IrAsTe (Pmn2₁) by DFT-PBEsol => atomic volume 20.4 A^3/atom